{"formula": "Pt2PdAu3", "sg": "P-3m1", "xc": "HSE12", "remark": "doubtful", "energy relative to the composition-weighted average of PtPd₂ and PtAu₂ in their P-3m1 forms [meV atom⁻¹]": -46.33}
{"formula": "cadmium titanium oxide", "sg": "Cmc2₁, #36", "case": "at the lattice parameters of ZnTiO₃", "xc": "DFT (r2SCAN)", "remark": "doubtful: two programs disagree under PBEsol", "static dielectric constant ε0": 63.7, "measured": "unstrained CdTiO3 (orthorhombic distorted perovskite, Pnma): static permittivity = 250 (298 K)"}
{"formula": "InAl₃P₄", "sg": "P-4m2, #115", "case": "at a pressure of 1 GPa", "xc": "DFT-PBEsol", "remark": "without LO-TO splitting", "ω_max(Γ) [cm⁻¹]": 456}
{"formula": "GaBNAs", "sg": "P-6m2", "case": "-0.5% biaxial strain in the (0001) plane", "xc": "GW (G0W0@r2SCAN)", "theoretical smallest direct gap [eV]": 0.592}
{"formula": "NiV", "sg": "Pm-3m, #221", "xc": "DFT (r2SCAN)", "average volume per atom [A^3/atom]": 12.4}
{"formula": "Na2NiZnO4", "sg": "P2/m", "case": "-1.2% uniaxial strain along [100]", "xc": "hybrid DFT (HSE06)", "remark": "doubtful", "theoretical smallest direct gap [eV]": 1.411}
{"formula": "WNi₆Zn", "sg": "P4/mmm, #123", "xc": "PET-OMat-S (machine-learned potential)", "lowest optical phonon frequency at Γ (imaginary shown as negative) [cm⁻¹]": 127.6}
{"formula": "LaTi₂InC", "sg": "P4/mmm, #123", "xc": "DFT-PBEsol", "average volume per atom [A^3/atom]": 19.2}